We ran PBEsol+DMFT on Co2Pd3Mn4 [C2/m] and found that its largest paramagnetic-state d-shell local moment at long times is 3.610 Bohr magnetons and its largest equal-time local magnetic moment of any d shell is 3.754 Bohr magnetons.
We ran PBEsol+DMFT on the (110) facet of CrIr5 [Amm2] (3.4 Å slab) and found that its largest paramagnetic-state d-shell local moment at long times is 2.161 Bohr magnetons and its largest equal-time local magnetic moment of any d shell is 2.876 Bohr magnetons.
When B2 VRu is calculated with PBEsol+DMFT, the largest paramagnetic-state d-shell local moment at long times is 0.451 Bohr magnetons and the largest equal-time local magnetic moment of any d shell is 1.888 Bohr magnetons.
When Sc4TiAl3 [P4/mmm] is calculated with PBEsol+DMFT, the largest paramagnetic-state d-shell local moment at long times is 1.978 Bohr magnetons and the largest equal-time local magnetic moment of any d shell is 2.351 Bohr magnetons.